DFT results

Within B2GP-PLYP-D3(BJ)//ωB97X-D3(BJ), the gas-phase ion-pair formation e⁻ + GaMe2I → GaMeI⁺ + CH3⁻ + e⁻ (remark: not checked against measurements) is found to have a thermochemical threshold Eth(0 K) of 9.77 eV. Within B2GP-PLYP-D3(BJ)//ωB97X-D3(BJ), the gas-phase dissociative ionization e⁻ + SiMeBr → SiMe⁺ + Br + 2 e⁻ (remark: not checked against measurements) is found to have a thermochemical threshold Eth(0 K) of 10.76 eV. I⁻ production by DEA to gas-phase HfCl2I with HfCl2 as the neutral fragment was studied in ωB97M-V//ωB97X-D3(BJ) (remark: not checked against measurements), where its thermochemical threshold Eth(0 K) equals 0.50 eV. Within ωB97M-V//ωB97X-D3(BJ), the gas-phase dissociative ionization e⁻ + CuCp(NH3) → Cu(NH3) + Cp⁺ + 2 e⁻ (remark: not checked against measurements) is found to have a thermochemical threshold Eth(0 K) of 11.59 eV. the gas-phase negative-ion formation process SnCl + e⁻ → Cl + Sn⁻ was studied in B2GP-PLYP-D3(BJ)//ωB97X-D3(BJ) (remark: not checked against measurements), where its thermochemical threshold Eth(0 K) equals 2.73 eV. Within B2GP-PLYP-D3(BJ)//ωB97X-D3(BJ), the gas-phase dissociative electron attachment e⁻ + MoOCl(OtBu) → MoO(OtBu)⁻ + Cl (remark: not checked against measurements) is found to have a thermochemical threshold Eth(0 K) of 3.45 eV. Within B2GP-PLYP-D3(BJ)//ωB97X-D3(BJ), the GeBr2⁺ + Br + 2e⁻ channel in electron ionization of gaseous GeBr3 (remark: not checked against measurements) is found to have a thermochemical threshold Eth(0 K) of 11.08 eV. the gas-phase dissociative electron attachment e⁻ + Et2S2 → CH3CH2SSCH2⁻ + CH3 (parent molecule: diethyl disulfide) was studied in PBE0-D3(BJ)//ωB97X-D3(BJ) (remark: not checked against measurements), where its thermochemical threshold Eth(0 K) equals 2.01 eV. Within CCSD(T)//ωB97X-D3(BJ), the fragmentation of gaseous Li(OH) into Li⁻ and OH upon electron attachment (remark: not checked against measurements) is found to have a thermochemical threshold Eth(0 K) of 3.81 eV. the Mn(CO)5⁺ + I + 2e⁻ channel in electron ionization of gaseous MnI(CO)5 was studied in ωB97M-V//ωB97X-D3(BJ) (remark: not checked against measurements; far from the other functionals), where its thermochemical threshold Eth(0 K) equals 9.45 eV. Within B2GP-PLYP-D3(BJ)//ωB97X-D3(BJ), I⁻ production by DEA to gas-phase IrI4 with IrI3 as the neutral fragment (remark: not checked against measurements; a ground state's spin is unsure) is found to have a thermochemical threshold Eth(0 K) of -0.79 eV. the gas-phase DEA reaction NbOBr + e⁻ → NbO⁻ + Br was studied in B2GP-PLYP-D3(BJ)//ωB97X-D3(BJ) (remark: not checked against measurements; spin-contaminated), where its thermochemical threshold Eth(0 K) equals 2.90 eV. Within PBE0-D3(BJ)//ωB97X-D3(BJ), the gas-phase dissociative ionization e⁻ + LaBr2(NH2) → LaBr(NH2)⁺ + Br + 2 e⁻ (remark: not checked against measurements) is found to have a thermochemical threshold Eth(0 K) of 10.09 eV. the gas-phase dissociative electron attachment e⁻ + MoCl(NMe2) → Mo(NMe2) + Cl⁻ was studied in B2GP-PLYP-D3(BJ)//ωB97X-D3(BJ) (remark: not checked against measurements), where its thermochemical threshold Eth(0 K) equals 1.15 eV. Within PBE0-D3(BJ)//ωB97X-D3(BJ), the CHF2CH2⁺ (rearranged) + F + 2e⁻ channel in the electron ionization of gas-phase CH2FCHF2 (parent molecule: 1,1,2-trifluoroethane) is found to have a thermochemical threshold Eth(0 K) of 12.17 eV. dissociative electron ionisation of an isolated WSF4 molecule giving neutral WF4, S⁺ and 2 outgoing electrons was studied in PBE0-D3(BJ)//ωB97X-D3(BJ) (remark: not checked against measurements), where its thermochemical threshold Eth(0 K) equals 15.41 eV.